LaMg2TaN4 (P3121)
functional: r2SCAN meta-GGA
density: 6.01 g/cm³
energy above competing phases: 46 meV/atom
cohesive energy: 5.64 eV/atom

TiCuAl2 (P4/mmm)
functional: r2SCAN meta-GGA
density: 4.75 g/cm³
energy above competing phases: -4 meV/atom
cohesive energy: 4.35 eV/atom
states at Fermi level: 0.43 per eV per atom

Au3Cr7O12 (P-62m)
functional: r²SCAN+U
density: 7.73 g/cm³

KBa2Bi2O7 (I4/mmm)
functional: r2SCAN meta-GGA
density: 6.91 g/cm³
energy above competing phases: 22 meV/atom
cohesive energy: 4.33 eV/atom
states at Fermi level: 0.10 per eV per atom

LiZnGe2N4 (I-4)
functional: r²SCAN+rVV10
density: 5.10 g/cm³
energy above competing phases: 206 meV/atom
cohesive energy: 4.07 eV/atom
states at Fermi level: 0.33 per eV per atom

SbP (Pnma)
functional: r²SCAN+rVV10
density: 5.06 g/cm³
energy above competing phases: 81 meV/atom
cohesive energy: 3.09 eV/atom

BaMoO4 (P21/c)
functional: r²SCAN+U
density: 5.49 g/cm³
energy above competing phases: 65 meV/atom
measured: BaMoO4 (I41/a): density = 4.975 g/cm³ (298 K)

AgBi4Cu3O4Se4 (P-42m)
functional: r²SCAN+rVV10
density: 8.98 g/cm³
energy above competing phases: 13 meV/atom
cohesive energy: 3.75 eV/atom

ThIrSn (P-62m)
functional: DFT-LDA
density: 13.86 g/cm³
energy above competing phases: -119 meV/atom
states at Fermi level: 0.21 per eV per atom

Ca3LaO4 (I4132)
functional: r2SCAN meta-GGA
density: 4.56 g/cm³
energy above competing phases: 89 meV/atom
cohesive energy: 5.79 eV/atom
states at Fermi level: 0.25 per eV per atom

Ge4Te3Se (R3m)
functional: r²SCAN+rVV10
density: 5.98 g/cm³
energy above competing phases: 45 meV/atom
cohesive energy: 3.37 eV/atom

α-Sr2VO4
functional: SCAN
density: 5.31 g/cm³
states at Fermi level: 0.24 per eV per atom

Gd6Si3B (Amm2)
functional: r2SCAN meta-GGA
density: 7.40 g/cm³
energy above competing phases: 135 meV/atom
cohesive energy: 4.97 eV/atom
states at Fermi level: 0.69 per eV per atom

Sc4SbTeBr4 (P2/m)
functional: r2SCAN meta-GGA
density: 4.48 g/cm³
energy above competing phases: 48 meV/atom
cohesive energy: 4.15 eV/atom
states at Fermi level: 0.54 per eV per atom

InAlO3 (R3c)
functional: r2SCAN meta-GGA
density: 6.20 g/cm³
energy above competing phases: 61 meV/atom
cohesive energy: 5.41 eV/atom

CuAl4 (P4/nmm)
functional: r2SCAN meta-GGA
density: 3.59 g/cm³
energy above competing phases: 17 meV/atom
cohesive energy: 3.76 eV/atom
states at Fermi level: 0.29 per eV per atom

Hg2CdZnS4 (P-42m)
functional: r²SCAN+rVV10
density: 6.19 g/cm³
energy above competing phases: 33 meV/atom
cohesive energy: 2.63 eV/atom

LuYMgS4 (Imma)
functional: r2SCAN meta-GGA
density: 4.11 g/cm³
energy above competing phases: 7 meV/atom
cohesive energy: 5.31 eV/atom

TlI-type AgCl (Cmcm)
functional: r2SCAN meta-GGA
density: 5.83 g/cm³
energy above competing phases: 30 meV/atom
cohesive energy: 2.70 eV/atom
measured: AgCl (Fm-3m): cohesive energy = 533.3 kJ/mol (enthalpy of atomisation at 298 K); AgCl (chlorargyrite, Fm-3m): density = 5.571 g/cm³ (X-ray)

K4Pd2PoSe2S (Cm)
functional: vdW-DF-cx
density: 4.60 g/cm³
energy above competing phases: 30 meV/atom

KBa2CrNbReO9 (P63mc)
functional: r2SCAN meta-GGA
density: 6.57 g/cm³
energy above competing phases: 37 meV/atom
cohesive energy: 5.84 eV/atom
states at Fermi level: 0.26 per eV per atom

Ti3TaFe2NiIrAs4 (Cm)
functional: r2SCAN meta-GGA
density: 8.87 g/cm³
energy above competing phases: 47 meV/atom
cohesive energy: 5.22 eV/atom

WFe7Al18Si4 (R3)
functional: r2SCAN meta-GGA
density: 4.65 g/cm³
cohesive energy: 4.21 eV/atom
states at Fermi level: 0.163 per eV per atom

In2GaC (P21/c)
functional: r2SCAN meta-GGA
density: 5.98 g/cm³
cohesive energy: 3.76 eV/atom
states at Fermi level: 0.29 per eV per atom

Y5Th3B20 (P1)
functional: r2SCAN meta-GGA
density: 6.27 g/cm³
energy above competing phases: 4 meV/atom
cohesive energy: 6.43 eV/atom
states at Fermi level: 0.25 per eV per atom

HgHfV2O8 (P-1)
functional: r²SCAN+U
density: 7.46 g/cm³

Tl2Mo4O13 (P63)
functional: r²SCAN+U
density: 5.00 g/cm³
energy above competing phases: 34 meV/atom

Be4Si3P2Se3 (P-4m2)
functional: r2SCAN meta-GGA
density: 3.30 g/cm³
energy above competing phases: 25 meV/atom
cohesive energy: 4.23 eV/atom

PbO (Ibam)
functional: r2SCAN meta-GGA
density: 8.95 g/cm³
energy above competing phases: 14 meV/atom
cohesive energy: 4.06 eV/atom
measured: PbO (phase not stated): density = 9.36 g/cm³ (given as specific gravity), cohesive energy = 662 kJ/mol (heats of formation)

CaThH4 (P4/mmm)
functional: DFT (PBEsol)
density: 5.93 g/cm³
energy above competing phases: 2 meV/atom
states at Fermi level: 0.26 per eV per atom

beta-V2O5
functional: r²SCAN+rVV10
density: 3.87 g/cm³
energy above competing phases: 16 meV/atom
cohesive energy: 5.94 eV/atom
measured: V2O5 (Pmmn): density = 3.35 g/cm³ (298 K); V2O5 (orthorhombic, Pmmn): cohesive energy = 3802 kJ/mol (atomization energy at 0 K)

SiSeS (C2/m)
functional: r2SCAN meta-GGA
density: 2.68 g/cm³
energy above competing phases: 6 meV/atom
cohesive energy: 4.01 eV/atom
measured: SiSeS (phase not stated): density = 2.63 g/cm³ (orthorhombic, shock-synthesised)